First-principles data

MgMo₂Si₂ (P4/mbm, no. 127), (100) slab, outermost layer Mg, subsurface Si and, on the other side, outermost layer Si, subsurface Mo
functional: DFT-r2SCAN
average surface energy: 2.20 J m⁻²
mean direction-averaged surface stress (tensile positive): 2.6 N/m

ordered Sr₀.₅Ca₀.₅Br₂ (P2/m, no. 10)
functional: r2SCAN+rVV10
cell volume per atom: 34 Å³ per atom

ErPO4 (I41/amd), O vacancy, in the growth that favours it most
functional: r2SCAN with HSE06 band edges
remark: further charges may be stable
defect formation energy ΔHD,q (q = +2, EF = EV): -4.29 eV
defect formation energy ΔHD,q (q = +1, EF = EV): -1.32 eV
defect formation energy ΔHD,q (q = 0, EF = EV): 1.28 eV
defect formation energy ΔHD,q (q = -1, EF = EV): 8.37 eV
defect formation energy ΔHD,q (q = -2, EF = EV): 14.96 eV

GaAl7N8 (Cm), N migration by the vacancy mechanism, charge: -3, path: the easiest that leads in all three directions
functional: r2SCAN on a learned potential's paths
Em (3D): 3.38 eV

bismuth orthoborate (P2₁/c, no. 14), substitutional beryllium impurity at the boron site (BeB)
functional: r2SCAN with HSE06 band edges
remark: further charges may be stable
no. of unpaired e⁻ (charge 0): 1
no. of unpaired e⁻ (charge -1): 0.00

LiBa2Cu3O6 (Fmmm), (111) surface, ending in O over LiCu2O3
functional: DFT-r2SCAN
specific surface energy: 0.7 J m⁻²

Pr₅Si₂O₈(SeO₃)₃F (P-1, no. 2), substitutional chlorine impurity at the oxygen site (ClO), atomic position 2i: 0.36, 0.67, 0.09
functional: r2SCAN with HSE06 band edges
PL band width W(300 K) for hole capture by the -1 state: 0.61 eV

rutile tin(IV) oxide, vacancy-assisted diffusion of substitutional fluorine on oxygen sites, q = +1
functional: RPA+ on r2SCAN's orbitals
remark: The lowest form has the vacancy as far from the guest as the definition allows, so they may repel, and be kept together only by the definition; In r2SCAN, at the highest saddle, a mostly filled level lies 0.13 eV above the host's conduction edge, so with that method's gap the defect may not hold this charge there; r2SCAN's gap at that k-point is only 0.48 eV in one structure, and the RPA is unsure at small gaps; r2SCAN's own value at that k-point differs by 0.89 eV from that with the cell's usual sampling, so the defect's levels disperse or its state differs; this method missed its lab check
migration energy for three-dimensional diffusion: 2.67 eV

Mg3FeAl9Si5 (P-62m), (10-10) surface, ending in Mg over Al
functional: DFT-r2SCAN
direction-averaged surface stress (tensile positive): 0.9 N/m

Cu₃AlSe₄ (I-42m, no. 121), (112) slab, outermost layer 4 Se, subsurface Cu₃Al and, on the other side, outermost layer Cu₃Al, subsurface 4 Se
functional: DFT-r2SCAN
average surface energy: 0.48 J m⁻²
mean direction-averaged surface stress (tensile positive): 0.1 N/m

barite (barium sulphate), substitutional yttrium impurity at the barium site (YBa)
functional: r2SCAN with HSE06 band edges
transition level ε(+/-) measured from the VBM: 4.90 eV
transition level ε(+/-) measured down from the CBM: 3.22 eV
transition level ε(-/3-) measured from the VBM: 5.92 eV
transition level ε(-/3-) measured down from the CBM: 2.19 eV

Y₃ScAg₄ (P4/mmm, no. 123), (100) slab, outermost layer Y₃Sc, subsurface 4 Ag
functional: DFT-r2SCAN
workfunction: 3.3 eV

Cu₂HgSiTe₂Se₂ (C2, no. 5), substitutional lithium impurity at the mercury site (LiHg)
functional: r2SCAN+rVV10 with HSE06 band edges
acceptor ionization energy (0/-): 0.02 eV
transition level ε(0/-) measured down from the CBM: 0.82 eV

Bi₁₀Mo₃O₂₄ (C2, no. 5), neutral bismuth vacancy (VBi), Bi-rich chemical potential, lattice site 4c, frac. coords. [0.24, 0.48, 0.81]
functional: DFT-r2SCAN
E_f (unrelaxed): 8.06 eV
ΔM_tot: 1 μB

wurtzite AlSb (P63mc), Si on Al's site
functional: r2SCAN+rVV10 with HSE06 band edges
no. of unpaired e⁻ (charge +1): 0.00
no. of unpaired e⁻ (charge 0): 1
no. of unpaired e⁻ (charge -1): 0.00

alpha-trisilicon tetranitride, silicon interstitial (Siᵢ)
functional: DFT-HSE06
acceptor ionization energy (0/-): 4.16 eV
transition level ε(0/-) measured down from the CBM: 1.97 eV
transition level ε(-/2-) measured from the VBM: 4.29 eV
transition level ε(-/2-) measured down from the CBM: 1.84 eV
transition level ε(2-/4-) measured from the VBM: 6.06 eV
transition level ε(2-/4-) measured down from the CBM: 0.07 eV

dirubidium manganese tetrachloride (I4/mmm, no. 139), (001) slab, outermost layer Cl, subsurface Rb, from the bulk band edges
functional: DFT-HSE06
ionisation energy: 6.2 eV

anatase titanium(IV) oxide (I4₁/amd, no. 141), pair made of a substitutional nitrogen impurity at the oxygen site and a substitutional fluorine impurity at the oxygen site (NO–FO)
functional: DFT-HSE06
remark: F_O–N_O(+8) may not be converged; shallow levels aren't counted
highest stable charge state q_max: 8 e

Sr₃Fe₂WO₉ (C2/m, no. 12), (100) slab, outermost layer O, subsurface O, from the bulk band edges
functional: DFT-HSE06
ionisation energy: 6.4 eV

m-zirconium(IV) oxide, pair made of fluorine in an interstitial position and a substitutional magnesium impurity at the zirconium site (Fᵢ–Mg_Zr)
functional: DFT-HSE06
remark: Mg_Zr–F_i(-1) can rearrange into a lower defect; Mg_Zr–F_i can rearrange into a lower defect; the host may rearrange around Mg_Zr(+2); F_i(+1) can rearrange into a lower defect; F_i can rearrange into a lower defect
binding energy Eb (energy released on pairing) for Fermi level at the host's own trapped hole's level: -0.50 eV

thortveitite-type dimanganese diphosphate, (11-1) slab, outermost layer half a layer of O, subsurface half a layer of O and P
functional: r2SCAN+U
energy separation of unfilled surface states below the conduction-band bottom: 0.30 eV
direction-averaged surface stress (tensile positive): 2.3 N/m

indium monophosphide, substitutional titanium impurity at the indium site (TiIn)
functional: r2SCAN+rVV10 with HSE06 band edges
no. of unpaired e⁻ (charge +1): 0.00
no. of unpaired e⁻ (charge 0): 1

Cr₄Al₁₁ (P-1, no. 2), (001) slab, outermost layer Cr, subsurface Al
functional: DFT-r2SCAN
outward shift δz of outer Cr atoms with respect to mid-slab: -0.10 angstrom

Ge4As2Te7 (R-3m), (0001) surface, ending in Te over As
functional: r2SCAN+rVV10
outward shift δz of outer Te atoms with respect to mid-slab: 0.00 angstrom